| compound | symmetry | case | measured | method | result |
|---|---|---|---|---|---|
| Hf3Co3GeSi2 | P-62m | - | - | rVV10 | N(E) within ~0.2 eV of E_F 0.635 states/eV per atom; degree of spin polarisation around E_F 5.56 %; largest single-site spin moment (m_max) 0.261 μ_B |
| wurtzite SiGe | P63mc | +0.8% biaxial strain in the (10-10) plane | - | DFT-PBEsol | energy difference ΔE with respect to the unstrained lattice 1.600 meV per atom; average in-plane normal stress (+ tensile, − compressive) 1.484 GPa |
| RuAs4 | P-1 | - | - | hybrid DFT (HSE06) | calculated minimum direct band gap 1.431 eV |
| AlInSb₂ | P4̄m2 | - | - | GW (G0W0@LDA) | calculated VBM–CBM gap 0.87 eV |
| α-Zn₃P₂ | - | ε_[110] = -3%, uniaxial | unstrained Zn3P2 (tetragonal, P42/nmc): band gap = 1.5 eV (direct) | TASK | calculated VBM–CBM gap 0.88 eV |
| W₂Ta | Fmmm | biaxially strained by +2.4% in the (001) plane | - | DFT-PBE | frequency of the lowest Γ-point optical mode (negative values denote imaginary frequencies) 121.3 cm^-1 |
| Mo₂NbTaP₄ | P3m1 | - | - | DFT-PBEsol | N(E) within ~0.2 eV of E_F 0.453 states/eV per atom |
| Al₂NP | P3m1 | - | - | DFT (r2SCAN) | N(E) within ~0.4 eV of E_F 0.120 states/eV per atom |
| Li₃Te₄TaO₁₂ | P1 | biaxially strained by -0.75% in the (001) plane | - | SevenNet-0 (machine-learned potential) | energy difference ΔE with respect to the unstrained lattice 0.179 meV per atom; average in-plane normal stress (+ tensile, − compressive) -0.268 GPa |
| Al₃Ga₂Sb₂As₃ | Cm | - | - | PET-OMat-S (machine-learned potential) | VRH shear modulus G 34.63 GPa; modulus of elasticity (Hill average) 86.23 GPa; Poisson's ratio ν_H in the Hill approximation 0.245; Vickers hardness H_V from an empirical formula 5.229 GPa; polycrystalline longitudinal sound velocity 4.829 km/s; v_t (polycrystal) 2.806 km/s |
| Li₃AgSe₂ | R3̄m | - | - | DFT (r2SCAN) | calculated minimum direct band gap 2.030 eV |
| AgLi₃ | Fm3̄m | - | - | DFT-PBEsol | incompressibility 28 GPa |